- triclinic Mn2HgKCl8 (P-1): r2SCAN+U+rVV10 net magnetic moment μ 0.8 μ_B/atom
- CaAl (Pmmn): r²SCAN Re(ε) at 633 nm -5.4, imaginary part of the relative permittivity at 633 nm 19